DFT results

When substitutional Bi on the Al site in corundum (Al2O3) (charge +1, spin 1/2, about C3 symmetry, nucleus: O with 4 Al at 1.83 to 2.00 Å, 4.2 Å from the atom with the most spin, mean of 3 alike) is calculated with DD-PBE0 on HSE06 geometries (remark: the sign means little, as η is near 1), the nuclear quadrupole coupling constant of ¹⁷O is -2.12 MHz.
When the N_O–N_O pair in monoclinic zirconium oxide (P2_1/c, #14) (charge -1, spin 1/2, on the O site with 4 Zr at a mean 2.21 Å and the O site with 4 Zr at a mean 2.21 Å, about Ci symmetry, nucleus: O with 3 Zr at 2.04 to 2.13 Å, 2.97 Å from the atom with the most spin, mean of 2 alike) is calculated with r2SCAN on HSE06 geometries (remark: this charge is never the stable one), the nuclear quadrupole coupling constant of ¹⁷O is -0.47 MHz and the Voronoi spin population of the atom is 0.007 electrons.
When S on O's site next to S on O's site in wurtzite ZnO (P63mc) (charge +1, spin 1/2, about Cs symmetry, nucleus: O with 4 Zn at 1.94 to 1.98 Å, 3.33 Å from the atom with the most spin, mean of 2 alike) is calculated with r2SCAN on HSE06 geometries (remark: this charge is never the stable one), the nuclear quadrupole coupling constant of ¹⁷O is -0.81 MHz and the Voronoi spin population of the atom is 0.010 electrons.
When Si on Hf's site next to Si on Hf's site in HfO2 (Pca21) (charge -1, spin 1/2, about C1 symmetry, nucleus: O with 1 Si at 1.67 Å and 2 Hf at 2.05 to 2.24 Å, 1.67 Å from the atom with the most spin) is calculated with PBEsol on HSE06 geometries (remark: this charge is never the stable one; the electron may be partly the host's own; the sign means little, as η is near 1), the nuclear quadrupole coupling constant of ¹⁷O is 3.26 MHz.
We ran r2SCAN on HSE06 geometries on the Ga_Si–Ge_Si pair in alpha-quartz silicon dioxide (P3_221, #154) (charge +1, spin 1, about C1 symmetry, nucleus: O with 1 Si at 1.70 Å and 1 Ga at 1.90 Å, 2.84 Å from the atom with the most spin) and found that its nuclear quadrupole coupling constant of ¹⁷O is -8.37 MHz and its Voronoi spin population of the atom is 0.617 electrons.
We ran r2SCAN on HSE06 geometries on Ag_Hf in HZO (HfZrO4) (Pc, #7) (polar orthorhombic phase, Hf and Zr in alternate (001) planes, charge 0, spin 1/2, about C1 symmetry, nucleus: O with 2 Zr at 2.09 to 2.10 Å, 1 O at 2.20 Å, 1 Ag at 2.53 Å and 1 Hf at 2.69 Å, with the most spin) and found that its nuclear quadrupole coupling constant of ¹⁷O is -8.88 MHz and its Voronoi spin population of the atom is 0.523 electrons.
We ran hybrid DFT (HSE06) on the La_Hf–H_i pair in hafnium orthosilicate (HfSiO4) (I4_1/amd, #141) (charge +1, spin 1/2, about C1 symmetry, nucleus: O with 1 Si at 1.66 Å and 2 Hf at 2.19 to 2.30 Å, 2.24 Å from the atom with the most spin) (remark: the defect's images may have set the spin's place; the sign means little, as η is near 1) and found that its nuclear quadrupole coupling constant of ¹⁷O is 4.31 MHz and its EFG asymmetry parameter η is 0.92.
When Cl on O's site next to Fe on Ga's site in β-Ga2O3 (C2/m) (charge +1, spin 5/2, on the O site with 3 Ga at a mean 1.91 Å and the Ga site with 6 O at a mean 2.00 Å, about C1 symmetry, nucleus: O with 2 Ga at 1.84 to 1.85 Å and 1 Fe at 1.93 Å, 1.93 Å from the atom with the most spin) is calculated with r2SCAN on HSE06 geometries, the nuclear quadrupole coupling constant of ¹⁷O is 5.38 MHz and the Voronoi spin population of the atom is 0.150 electrons.
We ran r2SCAN on HSE06 geometries on Ni on La's site in hexagonal La2O3 (P-3m1) (charge -2, spin 1/2, about C1 symmetry, nucleus: O with 4 La at 2.32 to 2.69 Å, 3.36 Å from the atom with the most spin) and found that its nuclear quadrupole coupling constant of ¹⁷O is -1.48 MHz and its Voronoi spin population of the atom is 0.012 electrons.
When the Na_Mg–Ti_Mg pair in rock-salt magnesia (charge 0, spin 1/2, about Cs symmetry, nucleus: O with 4 Mg at 2.02 to 2.15 Å, 1 Ti at 2.05 Å and 1 Na at 2.23 Å, 2.05 Å from the atom with the most spin) is calculated with r2SCAN on HSE06 geometries, the nuclear quadrupole coupling constant of ¹⁷O is -1.18 MHz and the Voronoi spin population of the atom is 0.026 electrons.
When the Al_Y–V_O pair in cubic yttrium(III) oxide (charge +1, spin 1/2, on the Y site with 6 O at a mean 2.28 Å, about C1 symmetry, nucleus: O with 1 Al at 1.88 Å and 3 Y at 2.39 to 2.55 Å, 4.38 Å from the atom with the most spin) is calculated with r2SCAN on HSE06 geometries, the nuclear quadrupole coupling constant of ¹⁷O is -2.62 MHz and the Voronoi spin population of the atom is 0.027 electrons.
We ran r2SCAN on HSE06 geometries on Ir_Ti in rutile titania (P4_2/mnm, #136) (charge 0, spin 1/2, about C2h symmetry, nucleus: O with 2 Ti at 1.91 to 1.95 Å and 1 Ir at 2.02 Å, 2.02 Å from the atom with the most spin, mean of 2 alike) and found that its nuclear quadrupole coupling constant of ¹⁷O is -4.97 MHz and its Voronoi spin population of the atom is 0.005 electrons.